reaction Ir(EtCp)(cod)* → Ir(cyclo[C(CHCH3)CHCHCHCH])(cod)* + H* on Ir(211) precovered with 7.7 CO per nm², 1.82 nm² cell, cod: 1,5-cyclooctadiene | optB88-vdW//rev-vdW-DF2 (remark: the same calculation in rev-vdW-DF2 missed its lab check on clean surfaces' barriers) | reaction barrier measured from the adsorbed reactant: 0.67 eV